Calculated properties

According to PBEsol at r2SCAN's lattice, C on Al's site next to C on O's site in alpha-Al2O3 (R-3c) (charge +3, C1 symmetry, local vibrational mode: the highest of 4, shared by the defect's C and C) (remark: its lab check passed, but had no case like this; the structure may be metastable in r2SCAN) has a harmonic wavenumber of 1293 cm-1.
At the r2SCAN meta-GGA level, an In atom (neighbours O at 2.04, 2.07, 2.12, 2.17 and 2.18 Å; nearest metal Zn at 2.98 Å; 2.54 Å from the defect) at interstitial H (charge +1; as a hydroxyl; nearest metals Ga at 2.5 Å, In at 2.5 Å, In at 2.5 Å, Zn at 2.7 Å and In at 3.3 Å) in amorphous In-Ga-Zn-O (In:Ga:Zn = 4:1:1) (remark: such values missed their lab check, which had only other elements; a learned potential made the glass) shows a quadrupole coupling C_Q of ¹¹⁵In of -79 MHz and a field-gradient asymmetry η of 0.67.
At the r2SCAN+rVV10 level, Hf(NO3)4 adsorbed on a full inhibitor layer of butanethiol (bound by BuSH → C4H9* + S* + ½ H2; 2.7 per nm²) on clean W(110) surface (1.48 nm² surface unit cell) (remark: the adsorbed precursor is ionized, so this holds only at about one per cell) shows a shortest distance from the molecule's O to an inhibitor's H of 2.39 Å, a height of the precursor's Hf above the undisturbed layer's top heavy atom of 1.6 Å and a net Bader charge of the adsorbed molecule of -0.48 e.
According to r2SCAN+rVV10, a rearranged, initially bare monoclinic HfO2(001) surface at an adsorbed HCl coverage of 11.4 nm⁻² (surface unit cell of 1.05 nm²) (remark: a rebuilt layer, which a real surface needn't reach; from a provisional projection) has a mean H-O ICOHP (added H bonded to 1 O) of -9.03 eV and a mean H-O bond order ICOBI (added H bonded to 1 O) of 0.73.
According to rev-vdW-DF2, the step from cyclo[CH(O)CHCHCHCHCH]* and O* (initial state) to cyclo[CCHCH(O)CHCHCH]* and OH* (final state) on the Rh(211) facet (remark: not checked against measurements) has a reaction energy (each species adsorbed separately) of 0.22 eV.
At the RPBE on r2SCAN+rVV10 geometries level, one Ta atom on free-standing monolayer h-BN with a four-atom hole (one N and its three neighbours) whose 6 rim atoms each carry one H (remark: the same calculation in r2SCAN+rVV10 missed its lab check) shows an energy relative to the free atom (at the transition state for passing through) of 0.44 eV and an energy relative to an adatom on the pristine sheet (at the transition state for passing through) of 0.54 eV.
At the LAK on r2SCAN geometries level, an O atom (bonded to 1 In, 1 Ga and 2 Zn at 1.99 to 2.23 Å) in amorphous-phase InGaZnO4 (pristine, quenched model 7) (remark: such values missed their lab check; a learned potential made the glass) shows a quadrupole coupling C_Q of ¹⁷O of 1.59 MHz.
According to a mean-field microkinetic model on optB88-vdW//rev-vdW-DF2 (worse than guessing on published processes), thermal ALD of ruthenium by successive exposures of Ru(0001) to Ru(acac)2(CO)2, CH3CH2I and H2 (doses: 10 Pa for 2 s then 100 Pa for 10 s then 100 Pa for 10 s, with 5 s purges, acac: acetylacetonate) (remark: this model missed its lab check; the model has no sink for the precursor's carbon, so any that stays limits growth; self-limited growth, with solid C favoured) has a net Ru growth per cycle (200 °C) of 0.41 atoms/nm², a net Ru growth per cycle (300 °C) of 1.0 atoms/nm² and a net Ru growth per cycle (400 °C) of 1.3 atoms/nm².
According to optB86b-vdW, a 5-layer stack of WS2 in AbA CaC BcB CaC AcA stacking (stacking notation starts at the bottom, capitals mark anions) (remark: not checked against measurements) has a spacing between the facing atomic planes of layers 1 and 2 (from the bottom) of 3.067 Å, a spacing between the facing atomic planes of layers 2 and 3 (from the bottom) of 3.066 Å, a spacing between the facing atomic planes of layers 3 and 4 (from the bottom) of 3.066 Å and a spacing between the facing atomic planes of layers 4 and 5 (from the bottom) of 3.075 Å.
According to ωB97X-D3(BJ), the gas-phase reaction NH3 + cyclo[CH2SiH2CH2SiH2] → CH3SiH2CH2SiH2NH2 (second reactant: a molecular model of a carbosilane ring of two Si; surface modeled: a low-k organosilicate) has an activation entropy at 298 K and 1 bar (from separated reactants, singlet path) of -144.7 J/(mol K) and a zero-point contribution to the activation enthalpy (from separated reactants, singlet path) of 4.9 kJ/mol.
At the harmonic transition-state theory on optB88-vdW//rev-vdW-DF2 level, the reaction Al(N(CH3)2)2(acac)* → Al(N(CH3)2)2* + acac* on Al-terminated RuAl(100) (acac: acetylacetonate) (remark: the same calculation in rev-vdW-DF2 missed its lab check on barriers) shows a log10 of the forward rate constant in s⁻¹ (200 °C) of -6.5, a log10 of the forward rate constant in s⁻¹ (300 °C) of -3.1, a log10 of the forward rate constant in s⁻¹ (400 °C) of -0.8, a log10 of the backward rate constant in s⁻¹ (300 °C, per site at unit coverages) of 5.3 and a log10 of the reaction probability per collision from the gas (300 °C) of 0.0.
According to RPBE//rev-vdW-DF2, the reaction AlH2(CH3CH(CH3)O)* → AlH(CH3CH(CH3)O)* + H* on Al-terminated γ-TiAl(110) (remark: this method puts whole depositions too far uphill) has a reaction energy (each species adsorbed separately) of -0.32 eV.